NbSi₃C₂Ge₂ (P3m1) | PBEsol (remark: doubtful: it includes the strain energy of another functional's geometry) | E_f 0.19 eV atom⁻¹
Ga₅PAs₄ (R3m) | r2SCAN | V/N 22.2 A^3/atom
In₂GaPSb₂ (P3m1) | r²SCAN+D4 (remark: doubtful) | Hill shear modulus 26.53 GPa | polycrystalline Young's modulus (Hill) 68.45 GPa | single-crystal elastic constant C11 91.30 GPa | single-crystal elastic constant C12 40.33 GPa | single-crystal elastic constant C13 29.46 GPa | single-crystal elastic constant C33 108.5 GPa
AuSbF₄ (Cmmm) | HSE06@PBE | computed smallest direct gap 2.033 eV
LaTiNO₂ (Pmma) | r2SCAN | harmonic average of the effective mass of holes over crystal directions 0.498 m_0
Ru₅Ni₃ (Pmm2), -1.2% biaxial strain parallel to (001) | PBEsol | computed band gap Eg 0.00 eV
In₂AlN₃ (Cmc2₁), +2.25% biaxial strain parallel to (100) | PBEsol+D3 | harmonic average of the effective mass of holes over crystal directions 0.218 m_0 | strain energy per atom 12.03 meV atom⁻¹ | mean in-plane stress (negative in compression) 6.246 GPa
Zn₆S₂Se₃Te (Cm) | LDA | computed band gap Eg 0.95 eV